| Crystal | Theory | Remark | Result |
|---|---|---|---|
| GaN covered by Ca₀.₇Y₀.₃O₀.₈₄N₀.₂₁ | r2SCAN with hybrid band edges | a learned potential made the glass; this method failed a lab check: barrier for electrons | electron barrier 0.427 eV |
| Co₂MnAl(110) contact to Cu₃TaS₄(110) | r2SCAN+rVV10 with HSE06 band edges | this method failed a lab check: a barrier's change between two metals on one substrate | electron barrier 1.40 eV; hole barrier 1.44 eV |
| Fm-3m LaBi(100) on P4/nmm BaHI(001) | r2SCAN+rVV10 with HSE06 band edges | this method failed a lab check: a barrier's change between two metals on one substrate | electron barrier 1.35 eV; hole barrier 2.14 eV |
| film of YSi on ZnO(0001) | r2SCAN with HSE06 band edges | this method failed its lab check | electron barrier 0.25 eV; hole barrier 2.25 eV |
| film of NiSi on N-terminated diamond(111) | r2SCAN with HSE06 band edges | this method failed its lab check | electron barrier 0.82 eV; hole barrier 4.47 eV |
| film of Zr₃In on CdSe(0001̄) | r2SCAN with HSE06 band edges | this method failed its lab check | electron barrier 0.20 eV; hole barrier 1.21 eV |
| film of V₃B₂ on SiGe(001) | r2SCAN with HSE06 band edges | this method failed its lab check | electron barrier 0.67 eV; hole barrier 0.36 eV |
| film of Nb₅Si₃ on Si(001), with Se segregated at the interface | r2SCAN with HSE06 band edges | this method failed its lab check | electron barrier 0.33 eV; hole barrier 0.79 eV |